crystal & symmetry & system & functional & remark & ⁶⁹Ga quadrupole coupling constant [MHz] & Voronoi atomic spin population ρ [electrons] \\
\hline
wurtzite GaN & P63mc & interstitial O, charge -1, spin 1/2, about Cs symmetry, nucleus: Ga with 4 N at 1.94 to 2.01 Å and 1 O at 2.11 Å, 1.94 Å from the atom with the most spin, mean of 2 alike & DD-PBE0 on HSE06 geometries & this charge is never the stable one & -21.0 & -0.006 \\
InGaZnO4 & P2/m & Sn on In's site next to Zn on Ga's site, Ga and Zn ordered in rows, charge +1, spin 1/2, on the In site with 6 O at a mean 2.19 Å, about Cs symmetry, nucleus: Ga with 5 O at 1.89 to 2.00 Å, 1.94 Å from the atom with the most spin & PBEsol on HSE06 geometries & not a gapped ground state in this method & 16.3 & -0.005 \\
monoclinic Ga$_2$O$_3$ & - & Cr$_{Ga}$ center, charge 0, spin 3/2, on the Ga site with 6 O at a mean 2.00 Å, about Cs symmetry, nucleus: Ga with 4 O at 1.83 to 1.87 Å, 3.35 Å from the atom with the most spin, mean of 2 alike & PBEsol on HSE06 geometries & - & 14.9 & 0.004 \\